At the r²SCAN+rVV10 level, Na3GdI3Br3 (R3) (remark: the magnetic order is undecided) shows a largest atom-resolved magnetic moment of 6.98 μ_B, a net magnetization of 0.24 T and a min(E_non-FM) − E_FM of 0.0 meV per magnetic atom.
According to r²SCAN+rVV10, the (112) surface of Os2Si3 (P-4c2, #116) (remark: a learned potential puts a cut that couldn't be used 0.25 J/m² lower; the crystal distorts in a learned potential) has an EA (semi-local DFT) of 4.46 eV and a semilocal ionization energy of 5.30 eV.
At the r²SCANh level, Cu18Sc17AlO36 (P-3m1) shows a net magnetization of 0.00 μ_B/atom.
According to HSE06, as a correction to r²SCAN+U+rVV10, the (1-11) surface of BiNiO5As (P-1, #2) has an ionization energy (HSE06) of 7.63 eV and an electron affinity (EA) from the HSE06 hybrid functional of 3.27 eV.
According to r²SCAN, Sc2GeS (R-3m) has a calculated E_g of 0.00 eV.
According to r²SCAN+rVV10, GaZr3O (Pnma, #62) has a ΔH_f of -1.49 eV atom⁻¹.
At the r²SCAN level, a neutral vacancy on the Cu sublattice in Al2CuS4 (Fd-3m, #227) (Cu-rich) shows an E_f of 2.27 eV.
According to HSE06, Al8Ag7LiO16 (P-6m2, #187) has a net magnetization of 0.00 μ_B/atom.
According to HSE06 with spin-orbit coupling where it matters, averaged at 300 K, over all directions, Ga3O7P (R3m, #160) (carriers: holes) has a HSE06 mean hole effective mass m_h* of 2.95 mₑ.
According to r²SCAN, TiTa2Nb2 (C2/m) has a bulk modulus of 171 GPa.
At the r²SCAN+rVV10 level, the (021) surface of TaV2C (Cmcm) shows a γ_surf of 3.25 J/m^2.
According to RPBE, MgHg4Te5 (I-4m2) (remark: +5.48 eV on another face) has a RPBE-calculated carbon adsorption energy ΔE_C* of 5.19 eV.
At the r²SCAN level, the (010) surface of TbMgNi (Cmcm) (another cut, no spin) shows a γ_surf of 0.95 J/m^2.
At the r²SCAN level, GaSm (Fm-3m, #225) (no spin) shows a ΔH_f of -0.33 eV atom⁻¹.
According to band alignment in G0W0 (on r²SCAN's bands), the (11-28) surface of Ba3BO3As (P63/mmc, #194) has an E_vac − E_VBM at the G0W0 level of 3.88 eV and an electron affinity from one-shot GW of 0.96 eV.
According to r²SCAN, Ti3N2 (P-3m1, #164) (remark: the magnetic order is undecided) has a largest atom-resolved magnetic moment of 0.17 μ_B, a net magnetization of 0.12 T and an abs(P(E_F)) of 2 %.
At the r²SCAN+rVV10 level, HfSnTe4 (Cmc21) shows a ΔH_f of -0.57 eV atom⁻¹.
According to r²SCAN+rVV10, the (221) surface of CsCl-type TlLa has an electron work function of 3.25 eV.
At the HSE06 level, ordered MgGe0.5Si0.5N2 (Pc, #7) shows a calculated minimum direct band gap of 5.07 eV and a calculated E_g (with SOC) of 4.88 eV.
According to r²SCAN, N-Nb2O5 (C2/m, #12) has a density ρ of 4.46 g/cc, an energy above the convex hull of competing phases of -71 meV/atom and an E_coh of 6.75 eV atom⁻¹. In experiments on Nb2O5 (phase not stated), the density is 4.55 g/cm³ and the cohesive energy is 6.79 eV per atom.
According to r²SCAN+U, a neutral vacancy on the O sublattice in Fe5Ni2Li5O12 (Cm, #8) has a vacancy-induced change in total magnetic moment of 0.00 μ_B.
According to r²SCAN, the (11-20) surface of Nb2Mo3Ga3 (P63/mcm) has a γ_surf of 1.67 J/m^2.
At the the study of a defect (r²SCAN+rVV10, against HSE06's band edges) level, substitutional Ga on the Sn site in Sn2BeMgAs4 (I-4, #82) shows a defect formation energy at mid-gap under the most favorable growth conditions of 0.37 eV.
According to r²SCAN+rVV10, SrSn3Sb4 (Pnma) has a ΔH_f of -0.34 eV atom⁻¹.